formula; system; method; remark; result
Ru(0001) with adsorbed BH₃ and no other surface species or termination layer; molecularly adsorbed at 0.99 per nm²; r2SCAN+rVV10; -; "total Bader charge summed over the adsorbate atoms, net of nuclear charge -0.30 e; change in surface work function due to the adsorbate -0.20 eV"
hexafluoroacetylacetone (enol) adsorbed on bare Cu2O(111); coverage 0.81 per nm², intact; r2SCAN+rVV10; at best metastable, as a reacted form is lower in r2SCAN+rVV10; "total Bader charge summed over the adsorbate atoms, net of nuclear charge -0.16 e; vacuum-level change caused by the adsorbate 0.55 eV"
Si(nPr)(OMe)3 adsorbed on amorphous SiO2 with 2.1 OSiMe3 and 2.1 OH per nm²; molecularly adsorbed at 0.69 per nm²; r2SCAN+rVV10; "one small patch, and a learned potential made the glass; the surface is metastable, as it has a lower form"; "total Bader charge summed over the adsorbate atoms, net of nuclear charge 0.02 e; vacuum-level change caused by the adsorbate -0.27 eV"
iPrOH adsorbed on Si(100)-(2×1), with one Cl on each dimer atom; molecularly adsorbed at 0.85 per nm²; r2SCAN+rVV10; -; "total Bader charge summed over the adsorbate atoms, net of nuclear charge 0.00 e; vacuum-level change caused by the adsorbate 0.20 eV"
Al(N(CH3)3) adsorbed on Mo(110); -; rev-vdW-DF2; -; "q_Bader(ads) 0.82 e; work function change upon adsorption at one adsorbate per 1.12 nm² -1.76 eV; highest-frequency harmonic mode of the adsorbate 3039 cm-1"
cyclo[CH2CH2CH2CHCH2CH2CHCH] adsorbed on Ir(111); -; rev-vdW-DF2; -; "q_Bader(ads) -0.15 e; work function change upon adsorption at one adsorbate per 1.03 nm² -1.20 eV; highest-frequency harmonic mode of the adsorbate 2950 cm-1"
CHCHCHCHCHCH adsorbed on the Co (0001) facet; -; rev-vdW-DF2; -; "q_Bader(ads) -1.03 e; work function change upon adsorption at one adsorbate per 0.85 nm² -1.04 eV; highest-frequency harmonic mode of the adsorbate 3007 cm-1"
GeH₄ adsorbed on the hydroxylated bixbyite Y₂O₃ (111) surface (3.1 bridging OH nm⁻²); molecularly adsorbed at 0.52 per nm²; r2SCAN+rVV10; -; "total Bader charge summed over the adsorbate atoms, net of nuclear charge -0.01 e; vacuum-level change caused by the adsorbate -0.10 eV"